DFT results

According to PBEsol, randomly distributed O interstitials in TiSi2 (space group Fddd, #70) (c = 2.9/100 per lattice site) (remark: the interstitials may not be on their most stable site) has a typical nearest-neighbor distance d(O–O) of 4.60 Å, a typical distance d(O–Ti) to the closest Ti atom of 2.21 Å, a typical distance d(O–Si) to the closest Si atom of 1.69 Å, a typical nearest-neighbor distance d(Ti–Ti) of 3.16 Å, a typical distance d(Ti–Si) to the closest Si atom of 2.54 Å and a typical nearest-neighbor distance d(Si–Si) of 2.51 Å.